Simulation summary

NiSnCl₆ (#148) was studied in r²SCAN, where its V/N equals 22.4 Å3/atom.

Within DFT-LDA, Hf₂SnSSe₅ (#156) ((0001) in-plane biaxial strain of -1%) (remark: doubtful: the gap is so narrow that the bands may be inverted) is found to have an orientationally averaged effective hole mass (harmonic average) of 0.246 m₀.

Ta₈Re (#139) was studied in GGA-PBEsol, where its density equals 17.50 g/cc, its mean nearest-neighbour distance equals 2.789 Å, its a equals 9.796 Å, its unit-cell parameter c equals 3.231 Å and its mean radius of the first coordination shell around the tantalum site equals 2.938 Å.

Hf₃PtSe₈ (#1) ((001) in-plane biaxial strain of -1%) was studied in M06-SX, where its theoretical band gap equals 1.25 eV.